Computed values

Task: estimate the B3LYP result for GaAlNP (P3m1) (+3% uniaxial strain along [0001]).
Answer: calculated Eg 0.00 eV

Q: What does PET-OMat-S (machine-learned potential) give for Pd3Ni4Ge4Si (I4mm)?
A: The shear modulus (VRH average) is 15.05 GPa, the polycrystalline Young's modulus (Hill) is 43.60 GPa, the c11 is 189.2 GPa, the c12 is 108.0 GPa, the c13 is 114.7 GPa and the c33 is 240.6 GPa.

Q: What does r2SCAN give for InGaNSb (Pmm2) (remark: doubtful)?
A: The average DOS within approximately ±0.2 eV of the Fermi level is 0.280 states/eV per atom.

Task: estimate the WC result for SrFe₂GeO₆ (P4/mmm) (pressure: 2 GPa).
Answer: magnetic moment 0.63 Bohr magnetons per atom

Q: What does WC give for HfGeZr₂O₈ (P1) (+0.75% [100] uniaxial strain)?
A: The calculated minimum direct band gap is 3.827 eV.

Task: estimate the PBEsol result for Al₂AsSb (P3m1).
Answer: directionally averaged hole effective mass (harmonic mean) 0.243 m_0, shear modulus (VRH average) 31.92 GPa, polycrystalline Young's modulus (Hill) 81.52 GPa, c11 107.0 GPa and c12 41.25 GPa

Q: What does PBEsol give for SrGa₂ (P6/mmm) (+1.6% [1-100] uniaxial strain) (remark: without LO-TO splitting)?
A: The highest-frequency Γ mode without LO–TO splitting is 222 1/cm.

Task: estimate the PBEsol result for Ta₂SbAsS₁₀ (Pm) (pressure: 10 GPa).
Answer: average DOS within approximately ±0.4 eV of the Fermi level 0.278 states/eV per atom